Calculated properties

Q: What does r2SCAN give for Zr3Cu2Zn3 in P-62m, #189?
A: The volume is 17.2 Å³ per atom.

Task: estimate the r2SCAN result for Mg6Zn7 in R-3m, #166.
Answer: shear modulus 32.3 GPa, Young's modulus 82.8 GPa, Poisson ratio 0.28, density 4.49 g/cm³, hydrostatic bulk modulus 62.6 GPa and universal anisotropy index 0.20

Task: estimate the r2SCAN result for CaLa5Al3 in P6_3/mcm, #193.
Answer: states at the Fermi level 0.97 per eV per atom

Task: estimate the r2SCAN result for Ba2GdCmO6 in Fm-3m, #225.
Answer: formation energy -3.02 eV per atom